MACE-MPA-0 (machine-learned potential) predicts that Ta2V2CN3 (Pmm2) has a bulk modulus of 335 GPa. DFT (PBEsol) predicts that AgGeSiAsP2 (#1) has a bulk modulus of 77 GPa. PET-OMat-S (machine-learned potential) gives ordered In0.8Ga0.2P0.6As0.4 (#44) a bulk modulus of 56 GPa. PET-OMat-S (machine-learned potential) gives Hf3Zn2Ga (#164) a bulk modulus of 111 GPa. MACE-MPA-0 (machine-learned potential) gives CaMgAg4 (#216) a bulk modulus of 56 GPa. MACE-MPA-0 (machine-learned potential) gives Ca3SbBr2Cl (P4/mmm) a bulk modulus of 33 GPa. SevenNet-0 (machine-learned potential) gives ordered Ta0.25Nb0.75 (#129) a bulk modulus of 181 GPa. PET-OMAD-S (machine-learned potential) predicts that V3Mo2Ru (#123) has a bulk modulus of 230 GPa. PET-MAD-S 1.6 (machine-learned potential) predicts that ScTlGeI6 (P312) has a bulk modulus of 11 GPa. PET-OMat-S (machine-learned potential) predicts that PdAuAgIn (#119) has a bulk modulus of 110 GPa. r2SCAN meta-GGA gives Mg2ZnCd3Se4Te2 (#1) a bulk modulus of 48 GPa. DFT (PBEsol) predicts that Hg5S4Te (I-4) has a bulk modulus of 55 GPa. DFT (PBEsol) predicts that BeCd2S2Se (#44) has a bulk modulus of 66 GPa. DFT (PBEsol) predicts that TiV2Si2C5 (P3m1) has a bulk modulus of 207 GPa. PET-MAD-S 1.6 (machine-learned potential) gives Pb3GeS4 (#166) a bulk modulus of 58 GPa. DFT (PBEsol) predicts that ordered Mg0.375Hg0.125Zn0.5S (#156) has a bulk modulus of 66 GPa. DFT (PBEsol) predicts that PbMoSe4 (I41/a) has a bulk modulus of 38 GPa. HSE06 hybrid DFT gives Ni2CuMg3 (P-3m1) a bulk modulus of 84 GPa. DFT (PBEsol) predicts that ordered In0.8Al0.2P0.8Sb0.2 (#44) has a bulk modulus of 64 GPa. PET-OMat-S (machine-learned potential) gives eta-Ti3N2 a bulk modulus of 190 GPa. vdW-DF3-opt1 predicts that BaMgS2 (#59) has a bulk modulus of 54 GPa. PET-OMat-S (machine-learned potential) predicts that K2Na2SSe (P4mm) has a bulk modulus of 21 GPa. DFT (PBEsol) predicts that Mg4Pt3AuAlGa (#1) has a bulk modulus of 105 GPa. PET-OMat-S (machine-learned potential) predicts that MnRhPtAu (#47) has a bulk modulus of 152 GPa.